DFT results

MgMnBi2S4Br2 [C2/m] by r²SCAN (remark: not the ground state) -> direction-averaged hole mass m_h (harmonic mean) 0.846 mₑ, maximum spin magnetic moment on a single atom 4.474 μB
Zr2TiAl3(10-10) [P63/mmc], 14.0 Å film by r2SCAN+SOC -> mean density of states in a window of roughly ±0.2 eV centred on E_F 0.969 states/eV per atom